First-principles data

crystal & space group & theory & result \\
\hline
TaAu3 & P-6m2 & DFT-r2SCAN & field gradient Vzz (Ta) 13.0 ×10²¹ V/m²; field gradient's asymmetry (Ta) 0.00; quadrupole coupling size (Ta) 997 MHz; highest NQR line (Ta) 214 MHz \\
CaAl4S7 & Pmn21, #31 & DFT-r2SCAN & field gradient Vzz (Ca) -0.43 ×10²¹ V/m²; field gradient's asymmetry (Ca) 0.65; quadrupole coupling size (Ca) 0.420 MHz; highest NQR line (Ca) 0.086 MHz \\
BaRh2Al5 & Immm, #71 & DFT-r2SCAN & field gradient Vzz (Ba) 9.17 ×10²¹ V/m²; field gradient's asymmetry (Ba) 0.61; quadrupole coupling size (Ba) 52.3 MHz; highest NQR line (Ba) 27.7 MHz; field gradient Vzz (Rh) -1.34 ×10²¹ V/m²; field gradient's asymmetry (Rh) 0.53 \\
Cm(HF)(BF4)2F & P21/m & DFT-r2SCAN & field gradient Vzz (H) 3.12 ×10²¹ V/m²; field gradient's asymmetry (H) 0.03; quadrupole coupling size (H) 0.216 MHz; highest NQR line (H) 0.163 MHz \\
VNi2Ir2 & C2/m, #12 & DFT-r2SCAN & field gradient Vzz (V) 2.80 ×10²¹ V/m²; field gradient's asymmetry (V) 0.14; quadrupole coupling size (V) 3.53 MHz; highest NQR line (V) 0.754 MHz; field gradient Vzz (Ni) 0.99 ×10²¹ V/m²; field gradient's asymmetry (Ni) 0.33 \\
Mg14ZnBi & P-6m2, #187 & DFT-r2SCAN & field gradient Vzz (Zn) -0.40 ×10²¹ V/m²; field gradient's asymmetry (Zn) 0.00; quadrupole coupling size (Zn) 1.18 MHz; highest NQR line (Zn) 0.354 MHz; field gradient Vzz (Bi) 18.7 ×10²¹ V/m²; field gradient's asymmetry (Bi) 0.00 \\
Ba3SnN & P63/mmc, #194 & r2SCAN+rVV10 & field gradient Vzz (Ba) 8.22 ×10²¹ V/m²; field gradient's asymmetry (Ba) 0.51; quadrupole coupling size (Ba) 46.9 MHz; highest NQR line (Ba) 24.4 MHz; field gradient Vzz (Sn) 4.11 ×10²¹ V/m²; field gradient's asymmetry (Sn) 0.00 \\
CsSbClF3 & I-42m, #121 & DFT-r2SCAN & field gradient Vzz (Sb) -33.1 ×10²¹ V/m²; field gradient's asymmetry (Sb) 0.01; quadrupole coupling size (Sb) 434 MHz; highest NQR line (Sb) 130 MHz; field gradient Vzz (Cl) 9.09 ×10²¹ V/m²; field gradient's asymmetry (Cl) 0.08 \\
SrAg2Ga3 & Cmcm, #63 & DFT-r2SCAN & field gradient Vzz (Sr) 2.61 ×10²¹ V/m²; field gradient's asymmetry (Sr) 0.91; quadrupole coupling size (Sr) 19.2 MHz; highest NQR line (Sr) 2.98 MHz; field gradient Vzz (Ag) 3.41 ×10²¹ V/m²; field gradient's asymmetry (Ag) 0.73 \\
LiAgUTe3 & Cmcm, #63 & r2SCAN+rVV10 & field gradient Vzz (Li) 0.092 ×10²¹ V/m²; field gradient's asymmetry (Li) 0.09; quadrupole coupling size (Li) 0.089 MHz; highest NQR line (Li) 0.044 MHz; field gradient Vzz (Ag) 0.26 ×10²¹ V/m²; field gradient's asymmetry (Ag) 0.86 \\
La3Mg & C2/m & DFT-r2SCAN & field gradient Vzz (Mg) -0.64 ×10²¹ V/m²; field gradient's asymmetry (Mg) 0.95; quadrupole coupling size (Mg) 3.08 MHz; highest NQR line (Mg) 0.822 MHz \\
AcBiOS2 & P4/nmm, #129 & DFT-r2SCAN & field gradient Vzz (O) 1.12 ×10²¹ V/m²; field gradient's asymmetry (O) 0.00; quadrupole coupling size (O) 0.692 MHz; highest NQR line (O) 0.208 MHz \\
Y3AgSiS7 & P63, #173 & DFT-r2SCAN & field gradient Vzz (Ag) 17.2 ×10²¹ V/m²; field gradient's asymmetry (Ag) 0.00; field gradient Vzz (Y) -5.07 ×10²¹ V/m²; field gradient's asymmetry (Y) 0.43; field gradient Vzz (Si) -1.08 ×10²¹ V/m²; field gradient's asymmetry (Si) 0.00 \\
RaYbF5 & C2/c, #15 & DFT-r2SCAN & field gradient Vzz (Ra) 9.55 ×10²¹ V/m²; field gradient's asymmetry (Ra) 0.85 \\
TiCoP & Pnma, #62 & DFT-r2SCAN & field gradient Vzz (Ti) -2.26 ×10²¹ V/m²; field gradient's asymmetry (Ti) 0.03; quadrupole coupling size (Ti) 13.5 MHz; highest NQR line (Ti) 2.89 MHz; field gradient Vzz (Co) 1.43 ×10²¹ V/m²; field gradient's asymmetry (Co) 0.71 \\
Y2RhPt & Amm2, #38 & DFT-r2SCAN & field gradient Vzz (Rh) 3.76 ×10²¹ V/m²; field gradient's asymmetry (Rh) 0.42 \\
MnAu4In & P4/mmm & DFT-r2SCAN & field gradient Vzz (Mn) -1.62 ×10²¹ V/m²; field gradient's asymmetry (Mn) 0.00; quadrupole coupling size (Mn) 12.9 MHz; highest NQR line (Mn) 3.87 MHz; field gradient Vzz (In) -4.67 ×10²¹ V/m²; field gradient's asymmetry (In) 0.00 \\
Ba3ScP3 & P21/c, #14 & r2SCAN+rVV10 & field gradient Vzz (Sc) 2.65 ×10²¹ V/m²; field gradient's asymmetry (Sc) 0.36; quadrupole coupling size (Sc) 14.1 MHz; highest NQR line (Sc) 2.98 MHz \\
Ta2PtSe4S2 & C2/m & r2SCAN+rVV10 & field gradient Vzz (Ta) 10.5 ×10²¹ V/m²; field gradient's asymmetry (Ta) 0.98; quadrupole coupling size (Ta) 804 MHz; highest NQR line (Ta) 155 MHz; field gradient Vzz (S) -1.82 ×10²¹ V/m²; field gradient's asymmetry (S) 0.76 \\
Mn3FeO8 & P63mc, #186 & r2SCAN+U & field gradient Vzz (Mn) -1.71 ×10²¹ V/m²; field gradient's asymmetry (Mn) 1; quadrupole coupling size (Mn) 13.7 MHz; highest NQR line (Mn) 3.62 MHz; field gradient Vzz (Fe) -3.72 ×10²¹ V/m²; field gradient's asymmetry (Fe) 0.00 \\
Ca2YZn6 & P6/mmm, #191 & DFT-r2SCAN & field gradient Vzz (Zn) 7.54 ×10²¹ V/m²; field gradient's asymmetry (Zn) 0.34; quadrupole coupling size (Zn) 22.3 MHz; highest NQR line (Zn) 6.53 MHz \\
RbSnSbTe3 & P21/m, #11 & r2SCAN+rVV10 & field gradient Vzz (Rb) -2.26 ×10²¹ V/m²; field gradient's asymmetry (Rb) 0.34; quadrupole coupling size (Rb) 7.30 MHz; highest NQR line (Rb) 3.72 MHz; field gradient Vzz (Sn) -9.66 ×10²¹ V/m²; field gradient's asymmetry (Sn) 0.04 \\
C8H8Ag2N6O7S & Cc, #9 & r2SCAN+rVV10 & field gradient Vzz (S) -23.3 ×10²¹ V/m²; field gradient's asymmetry (S) 0.73; quadrupole coupling size (S) 39.1 MHz; highest NQR line (S) 21.2 MHz \\
Zr2Ir12Si7 & P-3, #147 & DFT-r2SCAN & field gradient Vzz (Zr) -2.05 ×10²¹ V/m²; field gradient's asymmetry (Zr) 0.00; quadrupole coupling size (Zr) 8.72 MHz; highest NQR line (Zr) 2.62 MHz \\